DFT results

| Compound | Symmetry | Method | Remark | Mean distance from Mn to its 12 nearest neighbours [Å] |
|---|---|---|---|---|
| monoclinic FePtCo2Mn8 | Pm | GGA-PBEsol | doubtful | 2.501 |